Compound & Space group & System & Method & Result & lab value \\
\hline
SrB4S7 & Pmn21 & - & r²SCAN & volumetric mass density 3.04 g/cm^3; ΔE vs. competing phases 15 meV/atom; cohesive energy E_c 4.77 eV atom⁻¹ & - \\
intermetallic CaPdCu & #62 & - & r2SCAN+rVV10 & volumetric mass density 6.21 g/cm^3; cohesive energy E_c 3.99 eV atom⁻¹; N(E_F) 0.331 per eV per atom & - \\
FeSn2 & I4/mcm & - & r²SCAN & volumetric mass density 8.42 g/cm^3; ΔE vs. competing phases 127 meV/atom; cohesive energy E_c 3.57 eV atom⁻¹; N(E_F) 0.19 per eV per atom & - \\
AsS2 & #4 & - & r2SCAN+rVV10 & volumetric mass density 3.39 g/cm^3; ΔE vs. competing phases 18 meV/atom; cohesive energy E_c 3.20 eV atom⁻¹ & - \\
hafnium zirconium nickel silicide Hf2ZrNi4Si4 & #71 & - & r²SCAN & volumetric mass density 8.62 g/cm^3; ΔE vs. competing phases -16 meV/atom; cohesive energy E_c 5.97 eV atom⁻¹; N(E_F) 0.17 per eV per atom & - \\
yttrium titanium nitride Y2TiN3 & #71 & - & r²SCAN & volumetric mass density 5.81 g/cm^3; ΔE vs. competing phases 156 meV/atom; cohesive energy E_c 6.35 eV atom⁻¹; N(E_F) 0.26 per eV per atom & - \\
intermetallic PtCuZn2 & #59 & - & r²SCAN & volumetric mass density 12.04 g/cm^3; ΔE vs. competing phases -7 meV/atom; cohesive energy E_c 3.53 eV atom⁻¹; N(E_F) 0.31 per eV per atom & - \\
intermetallic PrMg3Ru & #11 & spin-paired calculation & r²SCAN & volumetric mass density 4.55 g/cm^3; N(E_F) 0.663 per eV per atom & - \\
calcium gallium oxide CaGa4O7 & #15 & - & r²SCAN & volumetric mass density 4.41 g/cm^3; ΔE vs. competing phases -2 meV/atom; cohesive energy E_c 5.08 eV atom⁻¹ & - \\
scandium indium sulfide ScIn3S6 & #148 & - & r2SCAN+rVV10 & volumetric mass density 4.44 g/cm^3; cohesive energy E_c 4.17 eV atom⁻¹ & - \\
nickel hafnium oxide NiHf15O32 & #1 & - & r²SCAN & volumetric mass density 10.08 g/cm^3; ΔE vs. competing phases 50 meV/atom; cohesive energy E_c 7.55 eV atom⁻¹ & - \\
Zr5SiSb3 & P63/mcm & - & r²SCAN & volumetric mass density 7.47 g/cm^3; ΔE vs. competing phases -19 meV/atom; cohesive energy E_c 5.42 eV atom⁻¹; N(E_F) 0.42 per eV per atom & - \\
Nb20Ge14C & #162 & - & r²SCAN & volumetric mass density 8.39 g/cm^3; cohesive energy E_c 5.95 eV atom⁻¹; N(E_F) 0.509 per eV per atom & - \\
lithium gadolinium antimonide Li3GdSb2 & #164 & - & r²SCAN & volumetric mass density 5.39 g/cm^3; ΔE vs. competing phases -18 meV/atom; cohesive energy E_c 3.27 eV atom⁻¹ & - \\
RhPd2 & P-3m1 & - & r²SCAN & volumetric mass density 11.88 g/cm^3; ΔE vs. competing phases 57 meV/atom; cohesive energy E_c 4.48 eV atom⁻¹; N(E_F) 1.16 per eV per atom & - \\
hafnium gallium phosphide Hf4GaP & #124 & - & r2SCAN+rVV10 & volumetric mass density 12.28 g/cm^3; ΔE vs. competing phases 30 meV/atom; cohesive energy E_c 6.37 eV atom⁻¹; N(E_F) 0.36 per eV per atom & - \\
L12 Pt3Al & - & - & r²SCAN & volumetric mass density 17.29 g/cm^3; ΔE vs. competing phases 18 meV/atom; cohesive energy E_c 5.86 eV atom⁻¹; N(E_F) 0.69 per eV per atom & Pt3Al (phase not stated): density 17.453 g/cm³ (X-ray) \\
intermetallic Ti2CrRh & #123 & - & r²SCAN & volumetric mass density 7.25 g/cm^3; ΔE vs. competing phases 30 meV/atom; cohesive energy E_c 5.04 eV atom⁻¹; N(E_F) 0.49 per eV per atom & - \\
CdO & Pm-3m & - & HSE & volumetric mass density 8.87 g/cm^3; ΔE vs. competing phases 461 meV/atom & CdO (rock-salt, Fm-3m): density 8.15 g/cm³ \\
intermetallic DyHg2Sn & #123 & - & r²SCAN & volumetric mass density 11.90 g/cm^3; ΔE vs. competing phases -4 meV/atom; N(E_F) 0.35 per eV per atom & - \\
cesium silver niobium selenide Cs2AgNbSe4 & #70 & - & r2SCAN+rVV10 & volumetric mass density 4.71 g/cm^3; ΔE vs. competing phases -24 meV/atom; cohesive energy E_c 3.91 eV atom⁻¹ & - \\
wurtzite-kesterite Cu2ZnSiS4 & - & - & r²SCAN & volumetric mass density 4.04 g/cm^3; ΔE vs. competing phases -17 meV/atom; cohesive energy E_c 3.90 eV atom⁻¹ & Cu2ZnSiS4 (orthorhombic wurtz-stannite, Pmn21): density 3.97 g/cm³ (calculated from X-ray cell) \\
Sc7PI12 & #148 & - & r2SCAN+rVV10 & volumetric mass density 4.92 g/cm^3; ΔE vs. competing phases -23 meV/atom; cohesive energy E_c 3.93 eV atom⁻¹ & - \\
intermetallic Hf2Fe3Co & #194 & - & r²SCAN & volumetric mass density 11.22 g/cm^3; ΔE vs. competing phases 28 meV/atom; cohesive energy E_c 5.50 eV atom⁻¹; N(E_F) 0.59 per eV per atom & - \\